Simulation summary

Crystal, Space group, Method, Result
Li2Se2O7, Pnma, DFT (r2SCAN), mean net atomic charge of Li from Bader analysis 0.92 e; mean net atomic charge of Se from Bader analysis 2.94 e; mean net atomic charge of O from Bader analysis -1.10 e
Sr2Ir3AgSn4, P-4m2, DFT (r2SCAN), reflectance at 450 nm 43 %; reflectance at 550 nm 55 %; reflectance at 633 nm 58 %; reflectance at 650 nm 60 %